Simulation summary

- O vacancy plus N close to the interface between Al<sub>2</sub>O<sub>3</sub> and the (0001) face of Al<sub>0.25</sub>Ga<sub>0.75</sub>N, 0.8 Å into the amorphous Al2O3 from interface 1, the Ga face, (0001), of Al0.25Ga0.75N against Al2O3: r2SCAN (remark: one site in one model; not checked against measurements) binding energy (positive if bound) relative to a free N atom (charge +1 before and after) 4.08 eV, binding energy (positive if bound) relative to a free N atom (charge 0 before and after) 5.21 eV, binding energy (positive if bound) relative to a free N atom (Fermi level at the CBM of Al0.25Ga0.75N) 6.21 eV
- an O vacancy with added N near the interface of SiO2 on Si(001) (model 3), 0.3 Å into the Si from interface 1: HSE06 (remark: one site in one model; includes a wider rearrangement of the stack; its depth differs with its charge; not checked against measurements) binding energy (positive if bound) relative to a free N atom (Fermi level at the VBM of Si) 6.27 eV
- O vacancy plus N close to the interface between Al<sub>2</sub>O<sub>3</sub> and the (0001) face of GaN, 0.8 Å into the amorphous Al2O3 from interface 1, the Ga face, (0001), of GaN against Al2O3: HSE06 (remark: one site in one model; not checked against measurements) binding energy (positive if bound) relative to a free N atom (charge +1 before and after) 4.24 eV, binding energy (positive if bound) relative to a free N atom (charge 0 before and after) 5.06 eV, binding energy (positive if bound) relative to a free N atom (Fermi level at the CBM of GaN) 6.97 eV
- O vacancy with added N near the interface of monoclinic HfO<sub>2</sub>(001) on amorphous SiO<sub>2</sub>, 0.6 Å into the amorphous SiO2 from interface 1: r2SCAN (remark: one site in one model; the defect moves or rebonds away from this site; includes a wider rearrangement of the stack; not checked against measurements) binding energy (positive if bound) relative to a free N atom (charge +1 before and after) 4.62 eV
- V_O+N near the a-Al<sub>2</sub>O<sub>3</sub>/SnO(001) interface, 2.7 Å into the SnO from interface 1: HSE06+D3(BJ) (remark: one site in one model; includes a wider rearrangement of the stack; a lower state of another sort isn't counted; not checked against measurements) binding energy (positive if bound) relative to a free N atom (Fermi level at the VBM of SnO) 3.55 eV, binding energy (positive if bound) relative to a free N atom (Fermi level at mid-gap of SnO) 3.91 eV, binding energy (positive if bound) relative to a free N atom (Fermi level at the CBM of SnO) 4.28 eV
- V_S–N complex near the a-SiO<sub>2</sub>/1L-MoS<sub>2</sub> interface, 1.5 Å into the monolayer MoS2 from interface 1: r²SCAN+rVV10 (remark: one site in one model; a broken-symmetry spin state; not checked against measurements) binding energy (positive if bound) relative to a free N atom (charge -1 before and after) 6.57 eV, binding energy (positive if bound) relative to a free N atom (Fermi level at the CBM of monolayer MoS2) 6.57 eV
- (V_O + N) near the interface of amorphous SiO<sub>2</sub> with overlying orthorhombic Hf<sub>0.5</sub>Zr<sub>0.5</sub>O<sub>2</sub>(100), 0.7 Å into the orthorhombic Hf0.5Zr0.5O2 from interface 1: r2SCAN (remark: one site in one model; a lower state of another sort isn't counted; includes a wider rearrangement of the stack; not checked against measurements) binding energy (positive if bound) relative to a free N atom (charge +2 before and after) 1.99 eV
- an O vacancy with added N near the interface of amorphous ZrO2 on amorphous Al2O3, 0.1 Å into the amorphous Al2O3 from interface 1: HISS (remark: one site in one model; the defect moves or rebonds away from this site; a lower structure may be missing; includes a wider rearrangement of the stack; its depth differs with its charge; not checked against measurements) binding energy (positive if bound) relative to a free N atom (charge +2 before and after) 0.71 eV
- oxygen vacancy with incorporated nitrogen near the interface between amorphous HfO<sub>2</sub> and the amorphous InGa<sub>3</sub>Zn<sub>2</sub>O<sub>8</sub> beneath it, 1.0 Å into the amorphous HfO2 from interface 1: r2SCAN (remark: one site in one model; includes a wider rearrangement of the stack; a lower structure may be missing; the defect moves or rebonds away from this site; not checked against measurements) binding energy (positive if bound) relative to a free N atom (charge +2 before and after) 1.97 eV, binding energy (positive if bound) relative to a free N atom (Fermi level at the VBM of amorphous InGa3Zn2O8) 6.80 eV, binding energy (positive if bound) relative to a free N atom (Fermi level at mid-gap of amorphous InGa3Zn2O8) 4.23 eV
- an As vacancy with added N near the interface of Al2O3 on As-terminated GaAs(001), 0.7 Å into the GaAs from interface 1, the upper As-terminated (001) face of GaAs against Al2O3: HISS (remark: one site in one model; includes a wider rearrangement of the stack; the defect moves or rebonds away from this site; not checked against measurements) binding energy (positive if bound) relative to a free N atom (Fermi level at mid-gap of GaAs) 6.31 eV, binding energy (positive if bound) relative to a free N atom (Fermi level at the CBM of GaAs) 5.50 eV
- N-decorated O vacancy near the interface of amorphous SiO<sub>2</sub> on amorphous InGaZnO<sub>4</sub> (interface model 2), 1.2 Å into the amorphous InGaZnO4 from interface 1: HISS (remark: one site in one model; the defect moves or rebonds away from this site; a nearby site is lower; a lower state of another sort isn't counted; a lower structure may be missing; includes a wider rearrangement of the stack; an unsure charge correction; not checked against measurements) binding energy (positive if bound) relative to a free N atom (Fermi level at the VBM of amorphous InGaZnO4) 8.69 eV